DFT results

At the PBE+D3(BJ) level, CdI2-type titanium ditelluride (under biaxial strain of +3% in the (0001) plane, other dimensions fixed) shows a lowest q = 0 optical phonon frequency ν_opt (minus sign if imaginary) of 98.65 1/cm.
According to PET-OMat-S (machine-learned potential), Cd2Zn2S3Se [P3m1] has a lowest q = 0 optical phonon frequency ν_opt (minus sign if imaginary) of 36.02 1/cm.
At the PBEsol level, a sheet of bismuth sulfide (+2% in-plane biaxial strain) shows a lowest q = 0 optical phonon frequency ν_opt (minus sign if imaginary) of 31.94 1/cm.
According to PET-OMAD-S (machine-learned potential), monoclinic Mo4NbTi [P2/m] has a lowest q = 0 optical phonon frequency ν_opt (minus sign if imaginary) of 129.3 1/cm.